DFT results

Formula & System & Method & Difference in zero-point energy between the transition state and the adsorbed state [eV] & Zero-point correction to ETS, with the separated reactants as the zero of energy [eV] & Zero-point correction to E_ads before reaction [eV] & Zero-point vibrational contribution to the energy of reaction, from isolated reactants to isolated products [eV] \\
\hline
silanol-terminated SiO2(101) in the α-cristobalite structure, αOH = 4.9 OH/nm² (single silanols only) & reaction O-VOCl2* + H → O-VOCl* + HCl (ligand's removal by a hydrogen atom; following O-H* + VOCl3 → O-VOCl2* + HCl; the grafted V is bonded to one O of the surface), A = 1.63 nm² per surface cell & r2SCAN+rVV10 & -0.01 & 0.01 & 0.02 & 0.14 \\